Relaxed structures from a DFT study of S on C's site at the C core of the basal 90° Shockley partial in SiC (P63mc)

They can include metastable forms and reference structures, such as a clean host or a free molecule. Learned potentials proposed many of the starting structures, and made any amorphous part.

The defect in the dipole's cell (C447SSi448, charge -2), relaxed in r2SCAN:
896
Lattice="19.5304 -20.1947 -1.4829 17.7455 20.1947 1.5496 0 0 12.3107" pbc="T T T"
C 6.97 -2.979 -0.077
Si 5.27 -2.269 -0.065
C 19.097 -17.974 0
Si 20.9 -17.356 0.002
C 20.988 -15.459 0.018
C 15.69 -15.421 0.007
Si 17.462 -14.801 0.014
Si 22.786 -14.843 0.025
C 17.5 -12.906 0.026
C 22.819 -12.935 0.039
Si 15.737 -12.271 0.023
Si 21.047 -12.294 0.034
C 10.431 -10.407 0.023
C 15.736 -10.391 0.032
C 21.055 -10.398 0.043
Si 13.961 -9.768 0.03
Si 19.274 -9.762 0.04
C 8.648 -7.946 0.007
C 13.939 -7.888 0.039
C 19.251 -7.866 0.049
Si 10.415 -7.332 0.031
Si 15.695 -7.252 0.045
C 10.405 -5.481 0.045
C 31.801 -5.318 0.04
Si 6.919 -4.843 -0.027
Si 28.174 -4.568 0.042
C 33.717 -2.814 0.02
C 28.163 -2.597 0.017
Si 31.951 -2.146 0.005
Si 26.398 -12.328 0.051
C 26.402 -10.406 0.055
Si 24.623 -9.756 0.052
C 24.615 -7.838 0.059
C 29.968 -7.825 0.054
Si 21.024 -7.235 0.056
Si 26.397 -7.179 0.062
C 15.647 -5.371 0.058
C 20.969 -5.344 0.068
C 26.38 -5.259 0.072
Si 12.131 -4.785 0.051
Si 17.397 -4.727 0.064
Si 22.739 -4.695 0.077
C 12.08 -2.898 0.07
C 17.294 -2.836 0.077
C 22.622 -2.803 0.097
Si 10.314 -2.305 0.069
Si 15.504 -2.214 0.075
Si 20.8 -2.188 0.088
Si 26.216 -2.067 0.108
C 10.156 -0.411 0.128
C 15.327 -0.327 0.082
C 20.581 -0.306 0.1
Si 13.531 0.295 0.091
Si 18.785 0.321 0.087
Si 24.041 0.362 0.147
C 25.814 -0.224 0.23
Si 4.589 0.305 1.261
C 7.74 -0.572 1.406
C 29.63 -0.19 1.384
Si 18.24 -17.335 1.539
Si 14.832 -14.773 1.547
Si 7.768 -7.341 1.538
C 7.773 -5.488 1.522
C 4.373 -2.943 1.483
Si 7.768 -2.379 1.493
Si 2.666 -2.232 1.49
Si 29.2 -2.038 1.527
C 2.813 -0.333 1.471
C 34.857 -0.293 1.527
Si 36.653 0.328 1.54
Si 31.402 0.386 1.476
C 4.962 2.153 1.473
C 31.585 2.278 1.526
Si 6.889 2.642 1.484
Si 33.354 2.883 1.541
Si 28.167 3.017 1.538
C 6.859 4.609 1.516
C 8.647 7.216 1.549
C 12.211 9.786 1.549
Si 10.43 10.44 1.543
C 15.791 12.308 1.538
C 21.093 12.273 1.546
Si 17.574 12.926 1.538
Si 22.868 12.877 1.544
Si 12.235 12.976 1.534
C 22.894 14.746 1.526
C 17.624 14.816 1.525
Si 19.412 15.439 1.522
Si 14.083 15.484 1.52
C 19.518 17.334 1.504
Si 17.779 17.988 1.501
C 18.33 -15.442 1.551
Si 20.114 -14.819 1.557
C 25.499 -12.971 1.582
C 14.858 -12.888 1.559
C 20.153 -12.918 1.57
Si 13.092 -12.264 1.557
Si 18.385 -12.284 1.567
Si 23.723 -12.312 1.578
C 13.087 -10.395 1.566
C 18.389 -10.394 1.576
C 23.73 -10.402 1.587
Si 11.312 -9.79 1.564
Si 16.613 -9.761 1.573
Si 21.946 -9.763 1.585
Si 27.292 -9.753 1.595
C 11.297 -7.925 1.569
C 16.588 -7.871 1.583
C 21.929 -7.858 1.594
C 27.293 -7.823 1.599
Si 13.048 -7.275 1.577
Si 18.352 -7.242 1.59
Si 23.707 -7.214 1.6
Si 29.074 -7.169 1.592
C 13.013 -5.4 1.589
C 18.297 -5.356 1.602
C 23.664 -5.316 1.612
C 29.085 -5.236 1.583
Si 9.525 -4.847 1.567
Si 14.752 -4.741 1.597
Si 20.057 -4.716 1.61
Si 30.914 -4.657 1.576
Si 25.444 -4.645 1.618
C 9.51 -2.99 1.584
C 14.666 -2.852 1.611
C 19.941 -2.824 1.625
C 30.988 -2.76 1.553
C 25.348 -2.75 1.644
Si 12.886 -2.237 1.611
Si 18.136 -2.201 1.62
Si 23.488 -2.155 1.639
Si 34.647 -2.187 1.554
C 12.711 -0.351 1.628
C 17.941 -0.315 1.629
Si 10.909 0.254 1.645
Si 16.137 0.313 1.631
Si 21.422 0.335 1.643
C 10.605 2.154 1.586
C 15.961 2.208 1.61
C 21.257 2.228 1.617
C 26.432 2.389 1.62
Si 12.369 2.807 1.596
Si 17.72 2.839 1.608
Si 22.997 2.872 1.62
C 12.282 4.705 1.577
C 17.632 4.729 1.59
C 22.93 4.76 1.597
C 28.183 4.872 1.552
Si 8.655 5.28 1.55
Si 14.054 5.349 1.58
Si 19.395 5.364 1.591
Si 24.674 5.428 1.589
Si 29.95 5.454 1.553
C 14.011 7.254 1.567
C 19.348 7.256 1.576
C 24.649 7.301 1.576
C 29.957 7.327 1.566
Si 12.22 7.877 1.56
Si 17.568 7.879 1.571
Si 22.876 7.891 1.576
Si 28.183 7.928 1.566
C 17.551 9.768 1.557
C 22.858 9.763 1.564
Si 15.776 10.408 1.552
Si 21.089 10.39 1.559
Si 26.4 10.386 1.566
C 23.208 -0.281 1.676
Si 26.633 0.531 1.806
Si 28.81 0.544 2.891
C 6.967 -3.058 3.044
Si 5.248 -2.517 3.04
S 5.575 -0.379 3.004
C 32.231 -0.262 3.025
Si 8.252 0.176 2.998
Si 2.008 0.313 3.018
C 7.843 2.083 3.043
C 2.235 2.201 3.026
Si 4.064 2.798 3.017
C 4.139 4.7 3.042
Si 5.955 5.291 3.045
C 16.87 17.356 3.046
C 19.096 -17.973 3.079
Si 20.897 -17.352 3.084
C 20.988 -15.458 3.096
C 15.69 -15.42 3.084
Si 17.463 -14.801 3.091
Si 22.786 -14.841 3.099
C 17.5 -12.906 3.103
C 22.82 -12.933 3.113
Si 15.736 -12.271 3.1
Si 21.047 -12.294 3.111
Si 26.395 -12.329 3.126
C 10.43 -10.406 3.099
C 15.735 -10.39 3.109
C 21.055 -10.397 3.12
C 26.401 -10.407 3.131
Si 13.961 -9.766 3.106
Si 19.274 -9.762 3.118
Si 24.622 -9.756 3.129
C 8.645 -7.94 3.086
C 13.937 -7.886 3.114
C 19.251 -7.866 3.127
C 24.615 -7.838 3.137
C 29.968 -7.826 3.132
Si 10.409 -7.318 3.102
Si 15.694 -7.25 3.122
Si 21.024 -7.234 3.134
Si 26.397 -7.179 3.14
C 10.392 -5.461 3.108
C 15.643 -5.368 3.136
C 20.969 -5.344 3.146
C 26.38 -5.26 3.149
C 31.802 -5.319 3.117
Si 6.926 -4.893 3.066
Si 12.121 -4.775 3.124
Si 17.392 -4.725 3.142
Si 28.174 -4.569 3.119
C 12.057 -2.889 3.138
C 33.719 -2.814 3.097
C 28.164 -2.597 3.095
Si 10.284 -2.292 3.127
Si 31.952 -2.146 3.082
C 10.092 -0.409 3.148
Si 34.018 0.348 3.062
C 34.201 2.24 3.079
C 29.009 2.401 3.061
Si 9.634 2.748 3.11
Si 15.044 2.824 3.147
Si 30.763 2.944 3.069
C 9.575 4.661 3.101
C 14.958 4.718 3.126
C 20.288 4.737 3.134
C 25.552 4.831 3.129
C 30.815 4.822 3.09
Si 11.356 5.319 3.111
Si 16.728 5.355 3.126
Si 22.043 5.379 3.132
Si 27.306 5.467 3.098
C 11.329 7.236 3.099
C 16.683 7.254 3.111
C 22.003 7.266 3.117
C 27.3 7.331 3.104
Si 9.54 7.862 3.089
Si 14.897 7.878 3.107
Si 20.227 7.879 3.113
Si 25.525 7.914 3.112
C 9.54 9.787 3.082
C 14.884 9.776 3.093
C 20.207 9.761 3.099
C 25.514 9.777 3.106
Si 13.106 10.42 3.088
Si 18.436 10.397 3.095
Si 23.741 10.385 3.101
C 13.12 12.33 3.076
C 18.445 12.289 3.081
C 23.738 12.257 3.089
Si 14.911 12.944 3.075
Si 20.22 12.9 3.081
C 14.961 14.838 3.062
C 20.258 14.782 3.067
Si 22.036 15.372 3.056
Si 16.759 15.46 3.061
Si 22.739 -4.695 3.155
C 17.283 -2.833 3.156
C 22.622 -2.803 3.175
Si 15.487 -2.212 3.157
Si 20.799 -2.188 3.166
Si 26.216 -2.067 3.185
C 15.283 -0.327 3.177
C 20.58 -0.305 3.179
Si 13.458 0.288 3.196
Si 18.783 0.322 3.168
Si 24.043 0.363 3.224
C 13.276 2.185 3.155
C 18.619 2.216 3.15
C 23.87 2.257 3.163
Si 20.37 2.849 3.152
Si 25.576 2.963 3.156
C 25.817 -0.224 3.307
C 7.718 -0.587 4.49
C 29.631 -0.19 4.46
Si 18.239 -17.333 4.618
C 23.661 -15.473 4.644
C 18.33 -15.44 4.629
Si 14.833 -14.773 4.624
Si 20.114 -14.816 4.636
C 14.858 -12.887 4.636
C 20.154 -12.916 4.648
Si 13.091 -12.263 4.634
Si 18.385 -12.283 4.644
C 13.086 -10.393 4.642
Si 11.31 -9.788 4.638
C 11.294 -7.921 4.64
Si 7.768 -7.345 4.627
C 7.774 -5.494 4.62
Si 9.525 -4.85 4.645
C 4.371 -2.927 4.608
C 30.988 -2.76 4.63
Si 7.783 -2.363 4.589
Si 2.656 -2.235 4.585
Si 34.645 -2.187 4.634
Si 29.2 -2.038 4.604
C 2.814 -0.332 4.581
C 34.854 -0.293 4.608
Si 36.647 0.329 4.624
Si 31.402 0.386 4.553
C 4.928 2.176 4.576
C 31.585 2.278 4.603
Si 6.831 2.717 4.556
Si 33.355 2.883 4.617
Si 28.167 3.017 4.615
C 6.838 4.646 4.586
C 28.183 4.872 4.629
Si 8.644 5.279 4.63
Si 29.95 5.454 4.631
C 8.645 7.214 4.628
C 14.003 7.244 4.645
C 29.957 7.327 4.643
Si 12.214 7.869 4.64
Si 17.567 7.877 4.649
Si 28.183 7.928 4.643
C 12.209 9.782 4.628
C 17.55 9.767 4.636
C 22.858 9.764 4.642
Si 10.429 10.438 4.621
Si 15.776 10.407 4.63
Si 21.088 10.387 4.637
Si 26.399 10.39 4.644
C 15.791 12.307 4.617
C 21.089 12.27 4.624
Si 17.573 12.925 4.617
Si 22.862 12.869 4.627
Si 12.235 12.976 4.612
C 22.883 14.738 4.616
C 17.624 14.816 4.605
Si 19.411 15.436 4.605
Si 14.084 15.484 4.598
C 19.516 17.335 4.59
Si 17.776 17.989 4.585
C 17.956 19.884 4.57
C 25.496 -12.959 4.662
Si 23.719 -12.307 4.657
C 18.389 -10.394 4.653
C 23.728 -10.399 4.665
Si 16.613 -9.76 4.65
Si 21.945 -9.761 4.662
Si 27.291 -9.754 4.673
C 16.587 -7.871 4.66
C 21.929 -7.857 4.671
C 27.293 -7.824 4.677
Si 13.046 -7.275 4.651
Si 18.352 -7.242 4.667
Si 23.707 -7.214 4.677
Si 29.074 -7.17 4.669
C 13.006 -5.4 4.662
C 18.296 -5.355 4.679
C 23.665 -5.316 4.69
C 29.085 -5.236 4.66
Si 14.744 -4.739 4.673
Si 20.055 -4.715 4.687
Si 30.914 -4.657 4.653
Si 25.444 -4.645 4.695
C 9.517 -2.996 4.666
C 14.642 -2.848 4.689
C 19.938 -2.823 4.702
C 25.349 -2.75 4.721
Si 12.848 -2.24 4.694
Si 18.132 -2.2 4.696
Si 23.49 -2.155 4.717
C 17.933 -0.315 4.706
Si 4.558 0.336 4.728
Si 16.123 0.311 4.71
Si 21.425 0.335 4.72
C 10.532 2.116 4.692
C 15.959 2.206 4.688
C 21.259 2.228 4.694
C 26.432 2.389 4.697
Si 12.326 2.774 4.688
Si 17.718 2.838 4.686
Si 22.998 2.873 4.697
C 12.258 4.681 4.658
C 17.63 4.727 4.669
C 22.931 4.76 4.674
Si 14.038 5.336 4.66
Si 19.393 5.363 4.669
Si 24.674 5.428 4.667
C 19.348 7.256 4.654
C 24.649 7.301 4.653
Si 22.876 7.892 4.653
C 12.572 -0.364 4.751
C 23.211 -0.281 4.753
Si 10.661 0.207 4.795
Si 26.634 0.531 4.884
Si 7.272 0.199 5.987
Si 28.811 0.544 5.967
Si 6.912 -4.862 6.15
C 6.956 -3.01 6.132
Si 5.277 -2.273 6.137
C 32.228 -0.262 6.103
Si 1.993 0.314 6.128
Si 34.013 0.349 6.14
C 7.656 2.093 6.116
C 2.228 2.207 6.111
C 29.009 2.4 6.139
Si 4.051 2.833 6.125
Si 30.763 2.944 6.146
Si 5.944 5.314 6.13
C 14.96 14.837 6.14
Si 16.758 15.46 6.141
C 16.867 17.356 6.127
C 19.093 -17.971 6.159
Si 20.895 -17.347 6.171
C 20.986 -15.453 6.176
C 15.69 -15.42 6.161
Si 17.463 -14.8 6.169
Si 22.783 -14.833 6.188
C 17.501 -12.905 6.181
C 22.82 -12.928 6.196
Si 15.737 -12.271 6.177
Si 21.046 -12.291 6.19
Si 26.394 -12.328 6.209
C 10.431 -10.407 6.175
C 15.735 -10.39 6.186
C 21.054 -10.396 6.198
C 26.4 -10.406 6.21
Si 13.96 -9.767 6.182
Si 19.273 -9.761 6.195
Si 24.621 -9.756 6.207
C 8.646 -7.948 6.167
C 13.936 -7.887 6.189
C 19.25 -7.865 6.204
C 24.615 -7.838 6.215
C 29.968 -7.826 6.209
Si 10.411 -7.328 6.178
Si 15.693 -7.251 6.198
Si 21.023 -7.234 6.211
Si 26.397 -7.179 6.217
C 10.394 -5.474 6.185
C 15.641 -5.368 6.21
C 20.969 -5.344 6.223
C 26.38 -5.26 6.227
C 31.801 -5.319 6.195
Si 12.124 -4.792 6.206
Si 17.39 -4.724 6.218
Si 22.739 -4.695 6.232
Si 28.174 -4.569 6.197
C 12.059 -2.909 6.231
C 17.278 -2.833 6.231
C 33.716 -2.815 6.175
C 28.164 -2.597 6.172
Si 10.28 -2.367 6.249
Si 15.479 -2.212 6.23
Si 20.8 -2.188 6.242
Si 31.951 -2.146 6.16
C 5.432 -0.371 6.157
C 15.263 -0.327 6.248
Si 18.788 0.322 6.239
C 13.266 2.176 6.229
C 18.623 2.216 6.225
C 34.2 2.241 6.156
C 23.871 2.257 6.241
Si 9.541 2.67 6.201
Si 15.037 2.819 6.221
Si 20.372 2.85 6.228
Si 25.577 2.963 6.234
C 9.534 4.618 6.184
C 14.952 4.713 6.202
C 20.289 4.737 6.211
C 25.553 4.831 6.207
C 30.815 4.822 6.167
Si 11.33 5.292 6.19
Si 16.724 5.353 6.203
Si 22.043 5.379 6.21
Si 27.307 5.467 6.175
C 11.317 7.22 6.177
C 16.68 7.252 6.189
C 22.003 7.266 6.194
C 27.3 7.331 6.181
Si 9.536 7.861 6.168
Si 14.893 7.874 6.183
Si 20.227 7.879 6.191
Si 25.526 7.914 6.189
C 9.538 9.786 6.16
C 14.883 9.773 6.17
C 20.207 9.761 6.178
C 25.514 9.776 6.184
Si 13.105 10.418 6.165
Si 18.436 10.397 6.172
Si 23.741 10.383 6.18
C 13.12 12.328 6.153
C 18.445 12.29 6.159
C 23.737 12.254 6.17
Si 14.911 12.943 6.153
Si 20.22 12.901 6.161
C 20.258 14.785 6.15
Si 22.036 15.374 6.166
C 22.623 -2.803 6.251
Si 26.217 -2.067 6.263
C 20.583 -0.305 6.253
Si 13.423 0.281 6.272
Si 24.044 0.363 6.302
C 25.818 -0.224 6.385
C 9.868 -0.542 6.49
C 8.213 -0.548 7.344
C 29.628 -0.19 7.537
Si 7.86 -2.382 7.626
Si 31.4 0.386 7.631
Si 6.774 2.763 7.65
Si 18.237 -17.332 7.697
C 23.663 -15.479 7.728
C 18.328 -15.439 7.708
Si 14.833 -14.773 7.702
Si 20.112 -14.815 7.716
C 25.496 -12.961 7.748
C 14.858 -12.888 7.714
C 20.153 -12.915 7.726
Si 13.092 -12.264 7.712
Si 18.384 -12.283 7.722
Si 23.72 -12.306 7.739
C 13.087 -10.395 7.72
C 18.389 -10.393 7.731
C 23.728 -10.398 7.744
Si 11.311 -9.792 7.716
Si 16.613 -9.761 7.728
Si 21.945 -9.761 7.74
C 11.296 -7.927 7.718
C 16.586 -7.871 7.736
C 21.928 -7.857 7.749
Si 7.764 -7.348 7.702
Si 13.049 -7.283 7.729
Si 18.351 -7.242 7.743
Si 29.074 -7.169 7.747
C 7.771 -5.497 7.692
C 13.013 -5.411 7.741
C 29.085 -5.236 7.738
Si 9.53 -4.897 7.736
Si 30.913 -4.657 7.731
C 4.388 -2.896 7.666
C 30.987 -2.76 7.708
Si 2.668 -2.225 7.666
Si 34.642 -2.186 7.712
Si 29.199 -2.038 7.682
C 2.845 -0.327 7.659
C 34.847 -0.292 7.685
Si 4.66 0.288 7.681
Si 36.638 0.331 7.706
C 4.918 2.181 7.661
C 31.585 2.278 7.681
Si 33.354 2.884 7.695
Si 28.167 3.017 7.693
C 6.825 4.672 7.677
C 12.252 4.676 7.734
C 17.632 4.728 7.744
C 28.183 4.872 7.707
Si 8.636 5.28 7.711
Si 14.035 5.333 7.735
Si 19.394 5.364 7.745
Si 24.674 5.428 7.744
Si 29.95 5.454 7.708
C 8.643 7.215 7.706
C 14.001 7.242 7.723
C 19.348 7.256 7.731
C 24.65 7.301 7.731
C 29.957 7.327 7.721
Si 12.211 7.865 7.714
Si 17.567 7.878 7.725
Si 22.876 7.891 7.731
Si 28.184 7.928 7.72
C 12.208 9.779 7.703
C 17.551 9.768 7.713
C 22.858 9.762 7.72
Si 10.429 10.438 7.698
Si 15.776 10.407 7.706
Si 21.088 10.388 7.715
Si 26.4 10.385 7.723
C 15.791 12.307 7.694
C 21.091 12.271 7.702
Si 17.573 12.925 7.695
Si 22.865 12.871 7.708
Si 12.234 12.976 7.689
C 22.888 14.739 7.7
C 17.622 14.816 7.684
Si 19.409 15.439 7.688
Si 14.083 15.484 7.676
C 19.512 17.335 7.675
Si 17.772 17.988 7.668
C 17.948 19.885 7.655
Si 27.291 -9.753 7.752
C 27.293 -7.824 7.754
Si 23.707 -7.214 7.755
C 18.296 -5.356 7.755
C 23.665 -5.316 7.767
Si 14.748 -4.744 7.751
Si 20.056 -4.716 7.763
Si 25.444 -4.645 7.773
C 9.543 -3.068 7.778
C 14.652 -2.852 7.767
C 19.94 -2.824 7.777
C 25.349 -2.75 7.799
Si 12.862 -2.249 7.776
Si 18.135 -2.201 7.769
Si 23.49 -2.155 7.794
C 12.587 -0.367 7.836
C 17.942 -0.315 7.773
C 23.211 -0.281 7.83
Si 16.138 0.312 7.769
Si 21.426 0.335 7.796
C 10.526 2.089 7.763
C 15.965 2.206 7.757
C 21.259 2.228 7.771
C 26.432 2.389 7.775
Si 12.321 2.77 7.756
Si 17.722 2.839 7.759
Si 22.998 2.873 7.775
C 22.931 4.76 7.752
Si 10.69 0.183 7.947
Si 26.632 0.531 7.963
Si 7.482 0.206 8.992
Si 28.81 0.544 9.047
C 5.592 -0.374 9.135
C 19.093 -17.971 9.236
Si 20.896 -17.349 9.243
C 15.69 -15.42 9.239
Si 17.462 -14.8 9.247
C 8.647 -7.949 9.243
Si 6.925 -4.848 9.218
C 6.991 -2.976 9.18
Si 5.305 -2.266 9.189
Si 31.95 -2.146 9.238
C 32.225 -0.261 9.181
Si 2.006 0.315 9.185
Si 34.01 0.349 9.219
C 7.704 2.099 9.162
C 2.23 2.21 9.191
C 34.198 2.241 9.235
C 29.009 2.4 9.217
Si 4.061 2.815 9.206
Si 30.763 2.943 9.224
C 30.815 4.821 9.245
Si 5.945 5.308 9.227
Si 9.537 7.864 9.245
C 9.539 9.787 9.238
C 14.884 9.774 9.246
Si 13.105 10.419 9.24
Si 18.438 10.399 9.249
C 13.12 12.329 9.23
C 18.448 12.293 9.236
C 23.737 12.25 9.247
Si 14.91 12.943 9.23
Si 20.225 12.908 9.238
C 14.958 14.837 9.218
C 20.267 14.793 9.227
Si 22.047 15.407 9.232
Si 16.756 15.46 9.22
C 16.863 17.355 9.205
C 20.985 -15.453 9.255
Si 22.783 -14.835 9.264
C 17.5 -12.906 9.259
C 22.819 -12.929 9.274
Si 15.737 -12.271 9.256
Si 21.045 -12.292 9.269
Si 26.396 -12.327 9.289
C 10.432 -10.407 9.255
C 15.735 -10.391 9.264
C 21.054 -10.396 9.276
C 26.401 -10.405 9.289
Si 13.961 -9.769 9.262
Si 19.273 -9.761 9.273
Si 24.622 -9.755 9.286
C 13.937 -7.889 9.269
C 19.25 -7.865 9.282
C 24.615 -7.838 9.293
C 29.968 -7.825 9.287
Si 10.416 -7.341 9.261
Si 15.694 -7.253 9.276
Si 21.023 -7.235 9.289
Si 26.397 -7.179 9.295
C 10.406 -5.493 9.274
C 15.645 -5.371 9.288
C 20.969 -5.344 9.3
C 26.38 -5.259 9.304
C 31.8 -5.319 9.272
Si 12.137 -4.807 9.286
Si 17.395 -4.726 9.295
Si 22.739 -4.695 9.309
Si 28.173 -4.568 9.275
C 12.092 -2.929 9.312
C 17.289 -2.835 9.307
C 22.623 -2.803 9.328
C 33.715 -2.815 9.253
C 28.163 -2.597 9.25
Si 10.327 -2.4 9.338
Si 15.497 -2.215 9.304
Si 20.801 -2.188 9.318
Si 26.216 -2.067 9.341
C 15.31 -0.328 9.307
C 20.584 -0.306 9.329
Si 13.502 0.289 9.317
Si 18.789 0.322 9.314
C 13.289 2.183 9.289
C 18.623 2.216 9.301
C 23.87 2.257 9.319
Si 9.577 2.695 9.268
Si 15.052 2.827 9.29
Si 20.372 2.85 9.305
Si 25.576 2.963 9.312
C 9.546 4.631 9.258
C 14.96 4.719 9.276
C 20.289 4.737 9.288
C 25.553 4.831 9.285
Si 11.338 5.302 9.267
Si 16.729 5.357 9.278
Si 22.043 5.379 9.287
Si 27.307 5.467 9.253
C 11.321 7.226 9.255
C 16.683 7.255 9.265
C 22.003 7.265 9.272
C 27.301 7.331 9.259
Si 14.895 7.877 9.258
Si 20.228 7.88 9.268
Si 25.526 7.912 9.267
C 20.208 9.762 9.256
C 25.514 9.773 9.262
Si 23.74 10.381 9.258
Si 24.042 0.362 9.38
C 25.815 -0.224 9.464
C 9.959 -0.572 9.597
C 8.417 -0.557 10.346
C 29.628 -0.19 10.617
C 4.392 -2.911 10.712
Si 7.881 -2.37 10.696
Si 2.681 -2.222 10.72
C 2.87 -0.329 10.683
Si 4.75 0.256 10.699
Si 31.4 0.386 10.71
C 4.964 2.159 10.729
Si 6.841 2.694 10.742
C 19.509 17.334 10.746
Si 17.774 17.99 10.741
C 17.949 19.887 10.724
Si 18.237 -17.334 10.774
C 18.328 -15.441 10.786
Si 14.832 -14.773 10.78
Si 20.112 -14.816 10.793
C 25.5 -12.971 10.824
C 14.858 -12.888 10.792
C 20.153 -12.916 10.804
Si 13.092 -12.264 10.79
Si 18.384 -12.283 10.8
Si 23.723 -12.312 10.815
C 13.088 -10.396 10.799
C 18.389 -10.394 10.809
C 23.73 -10.401 10.822
Si 11.313 -9.793 10.797
Si 16.613 -9.761 10.806
Si 21.946 -9.762 10.818
Si 27.292 -9.752 10.829
C 11.299 -7.929 10.802
C 16.587 -7.872 10.815
C 21.929 -7.858 10.827
C 27.293 -7.823 10.832
Si 7.765 -7.345 10.776
Si 13.051 -7.282 10.812
Si 18.352 -7.243 10.822
Si 23.707 -7.214 10.833
Si 29.074 -7.169 10.825
C 7.774 -5.493 10.762
C 13.018 -5.41 10.825
C 18.297 -5.356 10.833
C 23.664 -5.316 10.845
C 29.085 -5.236 10.816
Si 9.536 -4.896 10.818
Si 14.756 -4.746 10.831
Si 20.057 -4.716 10.841
Si 30.913 -4.657 10.809
C 14.673 -2.857 10.845
C 30.987 -2.76 10.786
Si 12.896 -2.249 10.847
Si 18.139 -2.202 10.848
Si 34.643 -2.186 10.788
Si 29.199 -2.038 10.761
C 34.848 -0.293 10.761
Si 16.151 0.313 10.847
Si 36.641 0.33 10.774
C 10.595 2.123 10.807
C 15.968 2.208 10.834
C 21.257 2.228 10.849
C 31.584 2.278 10.759
Si 12.364 2.8 10.819
Si 17.724 2.84 10.836
Si 33.353 2.884 10.774
Si 28.167 3.017 10.771
C 6.849 4.636 10.762
C 12.275 4.698 10.808
C 17.634 4.73 10.821
C 22.93 4.759 10.83
C 28.183 4.871 10.785
Si 8.648 5.283 10.788
Si 14.05 5.346 10.811
Si 19.396 5.364 10.823
Si 24.674 5.428 10.822
Si 29.95 5.453 10.786
C 8.646 7.218 10.783
C 14.008 7.251 10.799
C 19.349 7.257 10.808
C 24.649 7.3 10.809
C 29.958 7.326 10.799
Si 12.217 7.873 10.791
Si 17.569 7.88 10.803
Si 22.876 7.89 10.809
Si 28.184 7.927 10.799
C 12.21 9.784 10.78
C 17.551 9.77 10.79
C 22.858 9.762 10.798
Si 10.43 10.439 10.776
Si 15.777 10.408 10.783
Si 21.09 10.391 10.792
Si 26.399 10.384 10.8
C 15.791 12.308 10.771
C 21.094 12.275 10.779
Si 17.574 12.926 10.772
Si 22.868 12.879 10.78
Si 12.234 12.976 10.767
C 22.898 14.75 10.766
C 17.623 14.816 10.76
Si 19.41 15.441 10.762
Si 14.082 15.484 10.754
Si 25.444 -4.645 10.851
C 9.555 -3.072 10.853
C 19.943 -2.824 10.855
C 25.348 -2.75 10.877
Si 23.488 -2.155 10.872
C 12.727 -0.36 10.863
C 17.95 -0.316 10.852
C 23.208 -0.282 10.908
Si 10.932 0.224 10.927
Si 21.423 0.335 10.875
C 26.432 2.389 10.853
Si 22.997 2.872 10.853
Si 26.632 0.531 11.041
Si 28.809 0.544 12.126
C 5.406 -0.461 12.199
Si 8.32 0.167 12.162
Si 2.014 0.305 12.224
C 7.869 2.066 12.243
C 32.228 -0.262 12.259
Si 34.015 0.349 12.296
C 2.241 2.202 12.258
C 34.199 2.241 12.313
C 29.008 2.4 12.295
Si 9.659 2.75 12.333
Si 4.076 2.816 12.253
Si 30.762 2.943 12.302
C 4.138 4.712 12.279
C 9.581 4.663 12.33
C 30.815 4.821 12.323
Si 5.958 5.29 12.298
Si 11.361 5.324 12.343
Si 27.307 5.467 12.331
C 11.331 7.24 12.332
C 16.685 7.256 12.343
C 27.3 7.331 12.337
Si 9.541 7.865 12.322
Si 14.899 7.881 12.337
Si 20.228 7.88 12.346
Si 25.525 7.913 12.345
C 9.54 9.788 12.315
C 14.885 9.777 12.324
C 20.208 9.763 12.333
C 25.514 9.774 12.34
Si 13.106 10.421 12.318
Si 18.438 10.399 12.327
Si 23.741 10.383 12.334
C 13.12 12.33 12.308
C 18.448 12.292 12.314
C 23.738 12.253 12.321
Si 14.911 12.944 12.307
Si 20.225 12.908 12.314
C 14.959 14.837 12.295
C 20.267 14.791 12.3
Si 22.048 15.406 12.293
Si 16.757 15.46 12.295
C 16.864 17.355 12.28
C 13.297 2.191 12.369
C 18.62 2.215 12.382
C 23.87 2.257 12.397
Si 15.058 2.831 12.371
Si 20.37 2.849 12.384
Si 25.576 2.963 12.39
C 14.965 4.724 12.355
C 20.288 4.737 12.366
C 25.552 4.831 12.363
Si 16.733 5.359 12.357
Si 22.043 5.379 12.365
C 22.003 7.265 12.35
C 17.956 19.884 13.789
